First-principles data

C40 CrSi2 (space group P6222), Fe substituting for Si, 1 in 18 / rev-vdW-DF2 (remark: doubtful: it includes the strain energy of another functional's geometry) / substitution energy 1.05 eV